Task: estimate the PBEsol result for tetragonal ordered Sc$_{0.5}$In$_{0.5}$N [P4/mmm] ([110] axis strained uniaxially by -2%).
Answer: lowest zone-centre optic mode frequency (negative when imaginary) 139.8 cm⁻¹

Q: What does PBEsol give for cubic sodium hexafluoroindate [Fm$\bar{3}$m]?
A: The lowest zone-centre optic mode frequency (negative when imaginary) is -131.9 cm⁻¹.

Q: What does PBEsol give for ThSbTe [P4/nmm]?
A: The lowest zone-centre optic mode frequency (negative when imaginary) is 52.51 cm⁻¹.

Q: What does r2SCAN give for hexagonal Bi$_{2}$Tl [P6/mmm]?
A: The lowest zone-centre optic mode frequency (negative when imaginary) is 32.36 cm⁻¹.

Task: estimate the PBE+D3(BJ) result for S [P3221] (+3% uniaxial strain along [1-100]).
Answer: lowest zone-centre optic mode frequency (negative when imaginary) 129.8 cm⁻¹

Task: estimate the MACE-MPA-0 (machine-learned potential) result for TaNb5P6 [P-6].
Answer: lowest zone-centre optic mode frequency (negative when imaginary) -76.74 cm⁻¹

Q: What does BLYP give for a freestanding sheet of indium(III) chloride (at the lattice parameters of InBr$_{3}$)?
A: The lowest zone-centre optic mode frequency (negative when imaginary) is 55.08 cm⁻¹.

Q: What does r2SCAN give for trigonal ordered In$_{0.25}$Ga$_{0.75}$As$_{0.5}$Sb$_{0.5}$ [P3m1] ((0001) biaxial strain, ε = +2.4%)?
A: The lowest zone-centre optic mode frequency (negative when imaginary) is 34.10 cm⁻¹.

Task: estimate the revPBE+D3(BJ) result for tetragonal ordered Hg$_{0.5}$Zn$_{0.5}$Te [P$\bar{4}$m2] (at the lattice parameters of CdZnTe$_{2}$).
Answer: lowest zone-centre optic mode frequency (negative when imaginary) 16.21 cm⁻¹

Q: What does PET-OMAD-S (machine-learned potential) give for orthorhombic ordered AlP$_{0.5}$As$_{0.5}$ [Pmn2$_{1}$]?
A: The lowest zone-centre optic mode frequency (negative when imaginary) is 81.74 cm⁻¹.

Task: estimate the PET-OMAD-S (machine-learned potential) result for AlB2 [P6/mmm] (+2.25% biaxial strain in the (10-10) plane, other dimensions held).
Answer: lowest zone-centre optic mode frequency (negative when imaginary) 243.1 cm⁻¹

Q: What does CHGNet 0.3.0 (machine-learned potential) give for K2PtC2 [P-3m1]?
A: The lowest zone-centre optic mode frequency (negative when imaginary) is 53.27 cm⁻¹.